First-principles data

YAl7N8 (Cm) / r²SCAN with independent particles and HSE06's gap, where absorption reaches 1 per μm (remark: by direct transitions alone, 0.50 eV above the indirect gap) / photon energy at α = 1 × 10⁴ cm⁻¹ 5.06 eV
Sr3Al2O6 (I4/mmm), gap: HSE06, wavelength: 589, thickness: 500 / r²SCAN with independent particles and HSE06's gap, where absorption reaches 1 per μm (remark: by direct transitions alone, 0.98 eV above the indirect gap) / photon energy at α = 1 × 10⁴ cm⁻¹ 4.63 eV
ZnBe2Se3 (Cc) / an independent-particle absorption spectrum (r²SCAN+rVV10, shifted to G0W0's gap) (remark: by direct transitions alone, 0.62 eV above the indirect gap) / photon energy at α = 1 × 10⁴ cm⁻¹ 4.76 eV
Li₅AsS₄Br₂ (Amm2, orthorhombic) / r²SCAN with independent particles and HSE06's gap, where absorption reaches 1 per μm (remark: by direct transitions alone, 0.33 eV above the indirect gap) / photon energy at α = 1 × 10⁴ cm⁻¹ 3.54 eV
CaMnSnO4 (Pmc21), gap: own, wavelength: 589, thickness: 50 / r²SCAN+U with independent particles and r²SCAN+U's gap, where absorption reaches 1 per μm (remark: 1.12 eV above the gap) / photon energy at α = 1 × 10⁴ cm⁻¹ 2.56 eV
CsPaO3 (Pm-3m), gap: own, wavelength: 589, thickness: 500 / r²SCAN with independent particles and r²SCAN's gap, where absorption reaches 1 per μm (remark: by direct transitions alone, 0.58 eV above the indirect gap) / photon energy at α = 1 × 10⁴ cm⁻¹ 3.79 eV
CdAlSbS (Pca2₁, orthorhombic), gap: G0W0, wavelength: 589, thickness: 30 / r²SCAN with independent particles and G0W0's gap, where absorption reaches 1 per μm / photon energy at α = 1 × 10⁴ cm⁻¹ 2.17 eV
OsAl2 (I4/mmm) / r²SCAN with independent particles and HSE06's gap, where absorption reaches 1 per μm (remark: by direct transitions alone, 1.20 eV above the indirect gap) / photon energy at α = 1 × 10⁴ cm⁻¹ 2.21 eV
zavaritskite (BiOF) (P4/nmm, tetragonal) / r²SCAN with independent particles and HSE06's gap, where absorption reaches 1 per μm (remark: 0.65 eV above the gap) / photon energy at α = 1 × 10⁴ cm⁻¹ 5.15 eV
MgGa2SiN4 (I-42m) / an independent-particle absorption spectrum (r²SCAN, shifted to G0W0's gap) (remark: by direct transitions alone, 0.23 eV above the indirect gap) / photon energy at α = 1 × 10⁴ cm⁻¹ 4.86 eV
chalcopyrite MgSnSb₂, gap: HSE06, wavelength: 589, thickness: 500 / r²SCAN+rVV10 with independent particles and HSE06's gap, where absorption reaches 1 per μm / photon energy at α = 1 × 10⁴ cm⁻¹ 1.14 eV
In₂GeTe (I4̄2d, tetragonal), gap: own, wavelength: 589, thickness: 500 / r²SCAN with independent particles and r²SCANh's gap, where absorption reaches 1 per μm / photon energy at α = 1 × 10⁴ cm⁻¹ 0.68 eV
Mg3Te2Se (Cc) / r²SCAN with independent particles and HSE06's gap, where absorption reaches 1 per μm / photon energy at α = 1 × 10⁴ cm⁻¹ 3.29 eV
HgIn4P4S (Cm) / r²SCAN+rVV10 with independent particles and HSE06's gap, where absorption reaches 1 per μm / photon energy at α = 1 × 10⁴ cm⁻¹ 1.34 eV
Ca₃Al₂O₆ (R3̄, rhombohedral) / r²SCAN+rVV10 with independent particles and HSE06's gap, where absorption reaches 1 per μm (remark: by direct transitions alone, 0.41 eV above the indirect gap) / photon energy at α = 1 × 10⁴ cm⁻¹ 5.33 eV
BaCd₂P₂ (P3̄m1, trigonal) / r²SCAN with independent particles and HSE06's gap, where absorption reaches 1 per μm / photon energy at α = 1 × 10⁴ cm⁻¹ 1.55 eV